1. OsHBr6 in #12: r2SCAN+D3(BJ) shortest Os–neighbor distance in the first coordination shell 2.436 Å, longest Os bond length in the first coordination shell 2.525 Å